First-principles data

formula & symmetry & case & functional & substitution energy [eV] \\
\hline
Fr2LuAgBr6 & I4/mmm & S substituting for Br, 1 in 18 & r2SCAN meta-GGA & 2.6 \\